Calculated properties

1. SiO2 (amorphous, OH surface density 4.1/nm²), etch step (*O)SiF3 + HCOOH(g) → *OH + SiF3(OCHO)(g) (HCOOH breaking the last Si-O back bond; once the site has reacted with 2 HF), at the Si that starts bonded to F at 1.56, F at 1.57, F at 1.57 and O at 1.60 Å, whose 1.60 Å bond breaks, 1.45 nm² cell: r2SCAN+rVV10 (remark: one patch of a glass that a learned potential made; one site of one small amorphous model; the surface is metastable, as it has a lower form) highest occupied level of the slab (before the step, relative to vacuum) -8.19 eV, lowest unoccupied level of the slab (before the step, relative to vacuum) -1.76 eV, highest occupied level of the slab (after the step, with any gaseous product gone, relative to vacuum) -8.10 eV, lowest unoccupied level of the slab (after the step, with any gaseous product gone, relative to vacuum) -1.70 eV
2. OH/H-terminated Si(100)-(2×1) (one of each per dimer, all OH on the same side of the dimer row), full inhibitor layer of aniline (bound by aniline → C6H6N* + H*, opening a bond of the surface), 1.18 nm² cell, 2.5 molecules per nm²: r2SCAN+rVV10 (remark: this layer may not form) highest occupied level of the slab (relative to vacuum) -4.72 eV, lowest unoccupied level of the slab (relative to vacuum) -3.12 eV
3. amorphous HfO2 with 6.7 OH per 100 Å² of surface, full inhibitor layer of imidazole (bound by imidazole + OH* → C3H3N2* + H2O), 1.19 nm² cell, 3.3 molecules per nm²: r2SCAN+rVV10 (remark: one patch of a glass that a learned potential made; the full layer is unfavourable at 200 °C and 100 Pa) highest occupied level of the slab (relative to vacuum) -5.41 eV, lowest unoccupied level of the slab (relative to vacuum) -1.45 eV
4. amorphous Si3N4 with 4.3 NH2 and 4.3 NH per nm², inhibitor layer of imidazole (bound by imidazole → C3H3N2* + H*, opening a bond of the surface), 1.16 nm² cell, 0.9 molecules per nm²: r2SCAN+rVV10 (remark: one patch of a glass that a learned potential made; sensitive to the site; the slab has a lower form; this layer may not form) highest occupied level of the slab (relative to vacuum) -5.41 eV, lowest unoccupied level of the slab (relative to vacuum) -1.31 eV